DFT results

| formula | space group | system | functional | remark | net spin moment of the cell [μB] | largest spin moment on one atom [μB] |
|---|---|---|---|---|---|---|
| KLaTe₂ | R3̄m, rhombohedral | neutral La on the K site (La_K), 28-atom cell | GGA-PBE | doubtful | 0.329 | 0.048 |
| Al₂LaO₆Y | R32, rhombohedral | substitutional Cd on the Al site (Cd_Al), 1 in 8 | GGA-PBEsol | - | 0.999 | 0.104 |
| WO3 | P4/mmm | neutral W interstitial, under -1% of biaxial strain in the (001) plane, 32-atom cell | GGA-PBEsol | doubtful: the moment doesn't fit the electron count, so bands are partly filled on this k-mesh | 2.897 | 1.915 |
| willemite-II Si3N4 | I-43d | neutral N vacancy, 28-atom cell | PW91 | - | 1 | 0.101 |